Calculated properties

## Ti3Au4Sn4 (I-42m)
r2SCAN shifted to the HSE06 gap results
no(589 nm): 3.47
refractive index nc at 589 nm: 4.08